compound	symmetry	case	method	remark	²⁹Si a_iso [MHz]	²⁹Si anisotropic hyperfine parameter b (with A∥ = a + 2b) [MHz]
4H-SiC	P63mc	Ga on Si's site next to Mg on Si's site, 4H polytype, charge -1, spin 1, on the hexagonal site of Si and the quasi-cubic site of Si, about C1 symmetry, nucleus: Si with 4 C at 1.85 to 1.89 Å, 3.76 Å from the atom with the most spin	PBEsol on HSE06 geometries	the ground state is unsure; the isotropic part lacks core polarization	8.42	0.09
elemental silicon	-	As_Si–S_Si, charge 0, spin 1/2, about Cs symmetry, nucleus: Si with 1 S at 2.30 Å and 3 Si at 2.33 to 2.35 Å, with the most spin, mean of 2 alike	r2SCAN on HSE06 geometries	the cell is far too small for this state; the isotropic part lacks core polarization	-40.0	-9.86